Simulation summary

## gaseous MnO2F, name: fluorodioxomanganese
ωB97M-V//ωB97X-D3(BJ) results
remark: the singlet is spin-contaminated, so the true gap is probably about twice this; a ground state's spin is unsure
relative electronic energy of the singlet (triplet = 0): 0.29 eV

## gaseous In(NMe3)⁻, triplet, anion of: (trimethylamine)indium
ωB97M-V//ωB97X-D3(BJ) results
remark: the singlet is spin-contaminated, so the true gap is probably about twice this; more diffuse functions might bind the anion more; the ion is at best metastable
relative electronic energy of the singlet (triplet = 0): 0.11 eV

## gaseous Se(iPr)⁺, triplet, cation of: isopropylselenium
PBE0-D3(BJ)//ωB97X-D3(BJ) results
remark: the singlet is spin-contaminated, so the true gap is probably about twice this
relative electronic energy of the singlet (triplet = 0): 0.38 eV

## gaseous MoCp2Me⁺, triplet, cation of: bis(cyclopentadienyl)(methyl)molybdenum
B2GP-PLYP-D3(BJ)//ωB97X-D3(BJ) results
remark: a ground state's spin is unsure
relative electronic energy of the singlet (triplet = 0): -0.06 eV

## gaseous TaCl(NH2)⁺, triplet, cation of: amidochlorotantalum
ωB97M-V//ωB97X-D3(BJ) results
remark: the singlet is spin-contaminated, so the true gap is probably about twice this; a ground state's spin is unsure
relative electronic energy of the singlet (triplet = 0): 0.06 eV

## gaseous Ni(EtCp)(OH), name: (ethylcyclopentadienyl)(hydroxo)nickel
ωB97M-V//ωB97X-D3(BJ) results
remark: the singlet is spin-contaminated, so the true gap is probably about twice this
relative electronic energy of the singlet (triplet = 0): 0.51 eV

## gaseous Ti(OEt)2, name: diethoxotitanium
B2GP-PLYP-D3(BJ)//ωB97X-D3(BJ) results
remark: the singlet is spin-contaminated, so the true gap is probably about twice this
relative electronic energy of the singlet (triplet = 0): 0.38 eV

## gaseous P(SH), name: (sulfanyl)phosphorus
r2SCAN-D4//ωB97X-D3(BJ) results
remark: the singlet is spin-contaminated, so the true gap may differ much; a ground state's spin is unsure
relative electronic energy of the singlet (triplet = 0): 0.13 eV

## gaseous PdBr⁺, triplet, cation of: palladium monobromide
ωB97M-V//ωB97X-D3(BJ) results
remark: the singlet is spin-contaminated, so the true gap is probably about twice this
relative electronic energy of the singlet (triplet = 0): 0.10 eV

## gaseous Sn(NMe2)⁻, triplet, anion of: (dimethylamido)tin
ωB97M-V//ωB97X-D3(BJ) results
remark: the singlet is spin-contaminated, so the true gap is probably about twice this
relative electronic energy of the singlet (triplet = 0): 0.12 eV

## gaseous PbF⁻, triplet, anion of: lead monofluoride
B2GP-PLYP-D3(BJ)//ωB97X-D3(BJ) results
remark: the singlet is spin-contaminated, so the true gap is probably about twice this
relative electronic energy of the singlet (triplet = 0): 0.22 eV

## gaseous Mo(NtBu)F2, name: (tert-butylimido)difluoromolybdenum
r2SCAN-D4//ωB97X-D3(BJ) results
remark: the singlet is spin-contaminated, so the true gap may differ much
relative electronic energy of the singlet (triplet = 0): 0.13 eV